First-principles data

Crystal; Space group; Case; Functional; Remark; Result
matlockite-type BaFI; P4/nmm; -2.25% uniaxial strain along [110], other dimensions held; GGA-PBEsol; -; "m_h* (harmonic average over directions) 0.816 m0; ΔE vs. the undeformed cell 3.621 meV per atom; σ (uniaxial, tension positive) -1.726 GPa"
ordered Sc0.6In0.4N; No. 166; +1.6% equibiaxial strain in (0001); GGA-PBEsol; doubtful: the differences between the cells may be largely numerical noise or rounding; m_h* (harmonic average over directions) 0.399 m0
CaAl2SnO6; R32; at 15 GPa; GGA-PBEsol; doubtful; m_h* (harmonic average over directions) 1.882 m0
w-boron nitride; No. 186; under uniaxial strain of -1.2% in the [1-100] direction; GFN1-xTB (tight binding); -; "m_h* (harmonic average over directions) 0.985 m0; ΔE vs. the undeformed cell 2.350 meV per atom; σ (uniaxial, tension positive) -10.69 GPa"
ordered AlSe0.5S0.5; -; freestanding sheet, ε_biax = +1% in plane; r²SCAN; -; "m_h* (harmonic average over directions) 2.610 m0; ΔE vs. the undeformed cell 1.888 meV per atom; mean normal membrane stress (tension positive) 1.066 N/m"
Ga6P5As; P-4m2; +0.5% uniaxial strain along [100]; GGA-PBEsol; -; "m_h* (harmonic average over directions) 0.188 m0; ΔE vs. the undeformed cell 0.177 meV per atom; σ (uniaxial, tension positive) 0.668 GPa"
LuScSi2O7; No. 5; -; r²SCAN; -; m_h* (harmonic average over directions) 2.801 m0
GaB4N5; No. 160; -; r²SCAN+rVV10; -; m_h* (harmonic average over directions) 0.880 m0